Crystal, Symmetry, System, Method, Result
HfMgO3, R-3, temperature: 300, HSE06 hybrid DFT, phonon thermal conductivity along c at room temperature from Boltzmann transport calculations with the HSE06 hybrid functional 8.34 W m⁻¹ K⁻¹
half-Heusler PtYSb, -, -, r2SCAN meta-GGA, magnetic moment 0.0 Bohr magnetons per atom
RuTcZrSc, F-43m, -, DFT (PBEsol), logarithmic average phonon frequency ω_log 18.3 meV; intrinsic London penetration depth 41 nm; clean-limit coherence length 134 nm; Fermi-surface variation of the superconducting energy gap Δ 49 %; λep⟨(ħω)²⟩ 235 meV²
Pt2Te3, R-3m, -, DFT-LDA, modulus of elasticity in shear 42 GPa; Young's modulus (Y) 108 GPa